First-principles data

Compound, Case, Method, Remark, Result
zinc-blende BN, "Cr dopant on a B site, charge +1, spin 1, about Td symmetry, nucleus: B with 4 N at 1.56 to 1.57 Å, 3.62 Å from the atom with the most spin, mean of 6 alike", hybrid DFT (HSE06), -, boron-11 quadrupole coupling constant (QCC) -0.12 MHz; net spin within the atom's Voronoi cell 0.000 electrons
trivalent silicon center bonded to two Si and one O near the interface of (001) silicon with a SiO2 interlayer capped by HfO2 (model 2), "0.5 Å into the Si from interface 1, the upper (001) face of Si against SiO2, total charge 0, reaction: Si• + HCl → Si-Cl + H", RPBE + transition-state theory with a kT/h prefactor, one path at one site in one model; not checked against measurements, "log10 of the ZPE-corrected forward rate constant in s⁻¹ at 125 °C 8.7; log10 of the ZPE-corrected forward rate constant in s⁻¹ at 400 °C 10.7; log10 kr (s⁻¹, ZPE-corrected, T = 125 °C) 9.1; log10 kr (s⁻¹, ZPE-corrected, T = 400 °C) 10.9"